Computed values

According to r²SCAN, SrPtMg2Si in I4mm has a formation energy from the elements of -0.65 eV/atom.
According to MACE-MPA-0 (machine-learned potential), Al<sub>3</sub>As<sub>2</sub>Ga<sub>2</sub>P<sub>3</sub> in R3m, no. 160 has a bulk modulus B of 85 GPa.